DFT results

oxygen vacancy near the a-HfO2/a-InGaZnO4 interface, d = 4.3 Å from interface 1 into a-HfO2, local coordination 3 × Hf; HSE06 (remark: one site in one model; shallow levels aren't counted; a nearby site is lower; a lower state of another sort isn't counted; includes a wider rearrangement of the stack; a lower structure may be missing); charge state stable throughout the band gap of amorphous InGaZnO4 2 e
interstitial H near the interface of amorphous SiO2 on amorphous InGaZnO4 (model 2), 0.8 Å into the amorphous InGaZnO4 from interface 2, bonded to 1 O at charge +1, bonded to 1 Ga + 1 In at charge -1; r2SCAN (remark: one site in one model; shallow levels aren't counted); charge state stable throughout the band gap of amorphous InGaZnO4 1 e
near-interface Al_Ga in an a-Al2O3/a-InGaZnO4 stack, 6.3 Å into the a-InGaZnO4 from interface 1; TASK (remark: one site in one model; shallow levels aren't counted); charge state stable throughout the band gap of amorphous InGaZnO4 0.00 e